Calculated properties

| Crystal | Symmetry | Functional | Result |
|---|---|---|---|
| CaMgZnWO6 | R3 | r2SCAN | crystal density 5.906 g cm⁻³; ⟨d_NN⟩ 1.977 Å; a-axis lattice constant 5.273 Å; c 14.35 Å; mean bond length at the Zn site for 3-fold coordination 2.073 Å; mean bond length at the Mg site for 3-fold coordination 1.978 Å |
| TiTaVC2 | C2 | r2SCAN | crystal density 8.403 g cm⁻³; ⟨d_NN⟩ 2.093 Å; mean bond length at the Ta site for 4-fold coordination 2.115 Å; mean bond length at the V site for 4-fold coordination 2.084 Å |
| SiCN2 | Pmn21 | r2SCAN | crystal density 3.165 g cm⁻³; ⟨d_NN⟩ 1.537 Å; a-axis lattice constant 2.633 Å; b 4.428 Å; c 6.129 Å; mean bond length at the C site for 4-fold coordination 1.622 Å |
| TaHf4VC3 | P3m1 | PBEsol | crystal density 12.40 g cm⁻³; ⟨d_NN⟩ 2.195 Å; a-axis lattice constant 3.156 Å; c 15.23 Å; mean distance d_avg of the 3 nearest atoms from the Hf site 2.251 Å |
| Pb2IrBiO6 | R-3 | PBEsol | crystal density 10.57 g cm⁻³; ⟨d_NN⟩ 2.112 Å; a-axis lattice constant 6.036 Å; c 13.62 Å; mean distance d_avg of the 12 nearest atoms from the Pb site 2.942 Å |
| BiScO2S | P4mm | r2SCAN | crystal density 5.958 g cm⁻³; ⟨d_NN⟩ 2.213 Å; a-axis lattice constant 3.894 Å; c 5.845 Å; mean distance d_avg of the 5 nearest atoms from the Sc site 2.150 Å |
| Sc2SnS4 | R-3m | r2SCAN+D3(BJ) | crystal density 3.264 g cm⁻³; ⟨d_NN⟩ 2.496 Å; a-axis lattice constant 3.693 Å; c 43.52 Å; mean distance d_avg of the 6 nearest atoms from the Sn site 2.579 Å |
| Ir2B | P63/mmc | r2SCAN | crystal density 18.49 g cm⁻³; ⟨d_NN⟩ 2.174 Å; a-axis lattice constant 2.764 Å; c 10.73 Å; mean distance d_avg of the 3 nearest atoms from the Ir site 2.174 Å |